{"formula": "tetragonal Cs2SnGe", "sg": "P-42c, #112", "case": "(102) slab", "xc": "r²SCAN", "remark": "perhaps lowered by a distortion", "surface energy [J m-2]": 0.2}
{"formula": "orthorhombic CaNi2O4", "sg": "Pnma, #62", "case": "(101) slab", "xc": "r²SCAN", "surface energy [J m-2]": 1.3}